Calculated properties

Ca$_{3}$PbF$_{8}$ in #123, Bi substitutional on Pb, site fraction 1/4; r²SCAN (remark: doubtful); total spin moment m$_{s}$ of the cell 1 μB; maximum local spin moment 0.178 μB
GeSi$_{5}$ in #164, neutral interstitial Cu, supercell of 48 atoms; LDA (remark: doubtful: the moment doesn't fit the electron count, so bands are partly filled on this k-mesh); total spin moment m$_{s}$ of the cell 0.533 μB; maximum local spin moment 0.079 μB
cadmium chloride in #166, neutral missing Cl atom, supercell of 48 atoms; LDA (remark: doubtful); total spin moment m$_{s}$ of the cell 0.000 μB; maximum local spin moment 0.000 μB
ordered Mg$_{0.4}$Zn$_{0.6}$O in #8, Au substitutional on Mg (site 2 of 2), 25% Au-doped; WC (remark: doubtful); total spin moment m$_{s}$ of the cell 0.305 μB; maximum local spin moment 0.105 μB
TaAsO$_{5}$ in #129, neutral missing Ta atom, supercell of 28 atoms; GGA-PBEsol; total spin moment m$_{s}$ of the cell 5 μB; maximum local spin moment 0.922 μB
MgAl$_{7}$P$_{8}$ in #115, pair in the far arrangement; SCAN (remark: doubtful: the moment doesn't fit the electron count, so bands are partly filled on this k-mesh); total spin moment m$_{s}$ of the cell 0.889 μB; maximum local spin moment 0.049 μB
Mg$_{2}$ZnO$_{3}$ in #164, neutral missing Zn atom, supercell of 48 atoms; LDA (remark: doubtful: the moment doesn't fit the electron count, so bands are partly filled on this k-mesh); total spin moment m$_{s}$ of the cell 1.648 μB; maximum local spin moment 0.192 μB
Mg$_{3}$Al$_{2}$N$_{4}$ in #15, neutral missing Al atom, supercell of 36 atoms; rVV10; total spin moment m$_{s}$ of the cell 2.926 μB; maximum local spin moment 0.275 μB
wurtzite boron nitride, Hg substitutional on B, site fraction 1/18; PW91; total spin moment m$_{s}$ of the cell 0.999 μB; maximum local spin moment 0.159 μB
In$_{2}$AlAs$_{3}$ in #156, neutral missing As atom (next to 4 In), supercell of 24 atoms; GGA-PBE (remark: doubtful: the moment doesn't fit the electron count, so bands are partly filled on this k-mesh); total spin moment m$_{s}$ of the cell 0.777 μB; maximum local spin moment 0.036 μB
ordered W$_{0.5}$Mo$_{0.5}$SSe in #156, Sb substitutional on Se (next to 3 W), site fraction 1/8; PBE+D3(BJ) (remark: doubtful: the moment doesn't fit the electron count, so bands are partly filled on this k-mesh); total spin moment m$_{s}$ of the cell 0.739 μB; maximum local spin moment 0.083 μB
CdMnSe$_{2}$ in #8, Cl substitutional on Se (next to 3 Cd and 1 Mn), site fraction 1/16; r²SCAN (remark: doubtful); total spin moment m$_{s}$ of the cell 0.171 μB; maximum local spin moment 4.310 μB